According to PET-OMat-S (machine-learned potential), rhombohedral BaSrPdZn (R3m) has a ΔEf of -0.45 eV per atom.
According to r²SCAN+SOC, rhombohedral V₂In₂N (R-3m) has a ΔEf of -0.53 eV per atom.
At the r2SCAN level, monoclinic Ag₄In (C2/m) shows a ΔEf of -0.04 eV per atom.
At the optB86b-vdW level, rhombohedral Sc₂MoGa₃ (R-3m) (remark: doubtful: it includes the strain energy of another functional's geometry) shows a ΔEf of -0.48 eV per atom.
According to PBEsol+D3(BJ), monoclinic SbNTe (P2₁/c) (remark: doubtful: it includes the strain energy of another functional's geometry) has a ΔEf of 0.17 eV per atom.
At the PBEsol level, rhombohedral zinc silicofluoride (R-3) shows a ΔEf of -2.86 eV per atom.
At the r2SCAN level, orthorhombic TaW₂Cr (Imm2) shows a ΔEf of 0.07 eV per atom.
At the MACE-MPA-0 (machine-learned potential) level, orthorhombic ordered Rb₀.₆Li₀.₄I (Immm) shows a ΔEf of -1.49 eV per atom.